Computed values

formula & symmetry & theory & bulk modulus [GPa] \\
\hline
Bi$_2$Se$_3$O$_9$ & P2$_1$/c, no. 14 & r2SCAN & 29 \\
TiP$_2$Se$_6$ & R3, no. 146 & r2SCAN+rVV10 & 20 \\
IrGd$_2$O$_6$ & P2$_1$2$_1$2$_1$, no. 19 & r2SCAN & 139 \\
NaP$_5$ & Pnma, no. 62 & r2SCAN & 40 \\